DFT results

The (211) facet of MnF4 (I41/a, No. 88) (top layer F, then F and 3 F) was studied in r2SCAN+U, where its surface energy equals 0.33 J/m2.
A pair made of F on the O site and La on the Zr site in zircon (ZrSiO4) was studied in r²SCAN (remark: F_O–La_Zr(-2) has rearranged away from the named sites; the host may rearrange around F_O–La_Zr(-2)), where its metastable (2−/−) CTL above the VBM equals 4.49 eV.
A pair made of Be on the Ga site and a vacancy on the In sublattice in CuAu-I ordered GaInAs2 (atomically ordered alloy) was studied in HSE (remark: Be_Ga–v_In can rearrange into a lower defect; v_In can rearrange into a lower defect), where its pairing energy (Fermi energy at the conduction band edge, positive if bound) equals -0.36 eV.
Within r²SCAN, the (011) surface of Fe7Co (Immm) (ending in half a plane of Fe over Fe, Fe, Fe, Fe, Fe and Co and, on the other side, ending in half a plane of Fe over Fe and Co) is found to have a mean surface energy γ of 2.63 J/m2 and a mean tensile surface stress τ (in-plane average) of 2.1 N/m.
Within r2SCAN with HSE06 band edges, La on the Sr site in TaSrF7 (P21/m, No. 11) (Δμ at the growth limit of lowest defect ΔHf) (remark: further charges may be stable; Its formation energy is below zero at every Fermi level, so either the crystal takes up this defect in bulk, or a competing phase that would limit it isn't listed) is found to have a formation energy at the VBM for charge state +1 of -6.20 eV and a formation energy at the VBM for charge state 0 of -0.18 eV.
H in an interstitial position in MoSc6O12 (R-3, No. 148) (Δμ at the growth limit of lowest defect ΔHf) was studied in r2SCAN with HSE06 band edges (remark: further charges may be stable), where its E_form (EF at midgap) equals -0.20 eV.
Al on the Mg site in PtPd2MgO6 (Cmmm, No. 65) was studied in r2SCAN with HSE06 band edges, where its (0/+) CTL above the VBM equals 0.47 eV and its (0/+) CTL below the CBM equals 0.02 eV.
The (100) facet of ZnCdSe2 (P-4m2, No. 115) (top layer CdSe, then ZnSe, from the bulk band edges) was studied in r2SCAN+rVV10, where its ionisation energy equals 5.83 eV.
The (110) facet of FeF3 (Pm-3m, No. 221) (top layer half a plane of FeF, then 2 F) was studied in r2SCAN+U, where its vertical relaxation of surface iron (negative towards the centre of the slab) equals -1.01 angstrom and its vertical relaxation of surface fluorine (negative towards the centre of the slab) equals 0.74 angstrom.
The (110) facet of PtGdSb (F-43m, No. 216) (top layer PtGdSb, then PtGdSb, from the bulk band edges) was studied in HSE, where its EA equals 2.94 eV.
A vacancy on the Ta sublattice in TaAlO4 (Pbcn, No. 60) (Δμ at the growth limit of lowest defect ΔHf) was studied in r2SCAN with HSE06 band edges, where its formation energy at the VBM for charge state 0 equals 8.69 eV, its formation energy at the VBM for charge state -1 equals 10.61 eV, its formation energy at the VBM for charge state -2 equals 12.54 eV, its formation energy at the VBM for charge state -3 equals 14.22 eV, its formation energy at the VBM for charge state -4 equals 16.22 eV and its formation energy at the VBM for charge state -5 equals 18.28 eV.
N on O's site next to interstitial F in monoclinic HfO2 (P21/c) was studied in HSE (remark: N_O–F_i(0) can rearrange into a lower defect; N_O–F_i can rearrange into a lower defect; F_i can rearrange into a lower defect), where its pairing energy (N_O^+ + F_i^- ⇌ (N_O-F_i)^0, positive if bound) equals 1.48 eV.
The (103) facet of CoLuC (P42/mmc, No. 131) (top layer half a plane of Co, then Lu) was studied in r²SCAN, where its surface energy equals 2.28 J/m2.
The (010) facet of V2Nb4Si5 (Ibam, No. 72) (top layer Si, then NbSi and, on the other side, top layer NbSi, then Nb) was studied in r²SCAN, where its mean surface energy γ equals 2.17 J/m2 and its mean tensile surface stress τ (in-plane average) equals 4.7 N/m.
Within r²SCAN, the (100) surface of Cd2Si2As3P (C2) (ending in half a plane of As over CdSi) is found to have a vertical relaxation of surface arsenic (negative towards the centre of the slab) of 0.15 angstrom.
The (101) facet of CoPrSb2 (P4/nmm, No. 129) (top layer Sb, then CoSb) was studied in r²SCAN, where its work function Φ equals 4.34 eV.
Within r²SCAN, the (001) surface of YHf2Sn (Cmcm) (ending in YHf2Sn over YHf2Sn) is found to have a surface energy of 1.69 J/m2.
Within RPA+ on HSE06's orbitals, Sb_i diffusion in ordered zincblende SiGe (1+ charge state) (remark: In r2SCAN a form with the displaced host atom further from the guest, or the host further rearranged, lies up to 0.2 eV below the lowest compact form; In r2SCAN the search met a form with two or more host atoms on other elements' sites, 1.3 eV under the path's top) is found to have a 3D migration barrier of 1.01 eV.
Within r2SCAN with HSE06 band edges, scheelite NbLuO4 is found to have a p-type doping limit above the VBM of 1.44 eV.
Mg vacancy in MgB4 (Pnma) (in the growth that favours it most) was studied in r2SCAN with HSE06 band edges (remark: further charges may be stable), where its E_form (EF at midgap) equals 0.31 eV.
F vacancy in CsSi(P2O7)F (P21) was studied in r2SCAN with HSE06 band edges, where its no. of unpaired electrons for defect charge +1 equals 0.00, its no. of unpaired electrons for defect charge 0 equals 1 and its no. of unpaired electrons for defect charge -1 equals 0.00.
Within r²SCAN, the (001) facet of RhBaGe3 (I4mm, No. 107) (top layer half a plane of Ba, then Rh) is found to have a work function Φ of 1.82 eV.
The (01-1) facet of SrNi2P2O8 (P-1, No. 2) (top layer O, then O and O) was studied in r2SCAN+U, where its surface energy equals 0.57 J/m2.
Within r²SCAN, the (211) facet of Nb3TiN4 (Pm-3m, No. 221) (top layer half a plane of Nb2N2, then TiNbN2) is found to have a mean in-plane tensile surface stress of 0.1 N/m.
Within r2SCAN+rVV10 with HSE06 band edges, Mg on Al's site in BaAl2Te4 (P4/nbm) (site 2d at 0.75 0.25 0.5) (remark: further charges may be stable) is found to have a (−/0) CTL above the VBM of 0.38 eV and a (−/0) CTL below the CBM of 1.87 eV.
Within r2SCAN with HSE06 band edges, O vacancy in La2ScAlO6 (P21/c) (site 4e at 0.19 0.01 0.26, in the growth that favours it most) is found to have a formation energy at the VBM for charge state +2 of -6.15 eV, a formation energy at the VBM for charge state +1 of -2.90 eV, a formation energy at the VBM for charge state 0 of 1.19 eV, a formation energy at the VBM for charge state -1 of 6.64 eV and a formation energy at the VBM for charge state -2 of 12.51 eV.
Within r²SCAN, a random alloy of SrGd0.25Y1.75O4 (Pnma) is found to have an enthalpy of mixing of 0.5 meV atom⁻¹, a solid-solution interaction parameter W of 0.018 eV per shared site, a net spin magnetization of 0.00 μ_B/atom, a crystal density of 5.60 g/cc and an excess volume relative to Vegard's law of 0.0 %.
PtBa2 (P-3m1, No. 164) was studied in r2SCAN+rVV10, where its ΔEf equals -0.67 eV per atom.
O vacancy in Lu2WO6 (P2/c) (site 4g at 0.35 0.03 0.07, in the growth that favours it most) was studied in r2SCAN with HSE06 band edges (remark: further charges may be stable), where its E_form (EF at midgap) equals -0.42 eV.
hexagonal Ir2YBa3O9 was studied in r²SCAN, where its NN Ir–O separation equals 1.96 angstrom, its NN Y–O separation equals 2.20 angstrom and its NN Ba–O separation equals 2.90 angstrom.
The (11-20) facet of AgNO3 (R3c, No. 161) (top layer O, then O and O) was studied in r²SCAN, where its computed surface band gap equals 2.22 eV.
Within HSE, a random alloy of Pb0.743Ge0.257Te (Fm-3m) (remark: The cell didn't keep the structure that is given, since the atoms of one kind of site moved 0.10 Å together, so its values are those of a distorted form) is found to have a computed Eg of 1.24 eV.